| formula | case | method | length of the H–H bond in the adsorbed state [angstrom] |
|---|---|---|---|
| H2 on Al/Sc-terminated Al3Sc(111) with 6.0 preadsorbed I atoms/nm² | 1.16 nm² surface supercell | rev-vdW-DF2 | 0.75 |